At the transition-state theory on optB88-vdW//r²SCAN+rVV10 level, the reaction [C2H3O2]* + Mo(cht)(CO)3 → [C2H3O2]Mo(cht)(CO)2* + CO (Mo(cht)(CO)3 = tricarbonyl(cycloheptatriene)molybdenum) at a full inhibitor layer of acetic acid (bound by AcOH + OH* → C2H3O2* + H2O; 3.4 per nm²), less one molecule per cell, on amorphous SiO₂ film surface with an areal OH density of 4.1/nm² (surface cell area 1.45 nm², p = 10 Pa) (remark: not checked against measurements; an unconfirmed saddle; one patch of a glass that a learned potential made; the slab has a lower form; with estimated vibrations) shows a log10 of the net rate per site in s⁻¹ at 150 °C, ignoring competing reactions of -9.7, a log10 of the net rate per site in s⁻¹ at 250 °C, ignoring competing reactions of -8.0 and a log10 of the net rate per site in s⁻¹ at 350 °C, ignoring competing reactions of -6.9.